Calculated properties

Within r2SCAN, CeV2 in P6/mmm (on the lattice of LuV2) is found to have an electronic DOS in a window of about ±0.2 eV centered on the Fermi energy of 1.831 states/eV per atom, a Fermi velocity averaged over the Fermi surface of 2.312 10⁵ m/s, a near-E_F spin polarization of 20.17 % and a maximum site-projected spin moment of 0.537 μ_B. Within r2SCAN+D3(BJ), NbMoS₄ in R3m, No. 160 is found to have an electronic DOS in a window of about ±0.2 eV centered on the Fermi energy of 0.440 states/eV per atom.